Within optB88-vdW, V3GaO8 (Cm) is found to have a max. atomic spin moment m_s of 0.887 Bohr magnetons.

Within HISS, Pd6GeSi2 (P-62m) is found to have a calculated electronic band gap of 0.0 eV.

Within PBEsol+DMFT, Fe2Zn3 (P-3m1) is found to have a largest local d moment surviving at long times in the paramagnet of 1.583 Bohr magnetons, a maximum short-time (τ = 0) d-shell moment of 2.173 Bohr magnetons and a mass enhancement m*/m of 3.678.

Bi2OS2 (P4/nmm) ((110)-plane biaxial strain: -3%) was studied in HSE06+D3 (remark: without LO-TO splitting), where its highest phonon wavenumber at q = 0 (without LO–TO splitting) equals 511 cm^-1.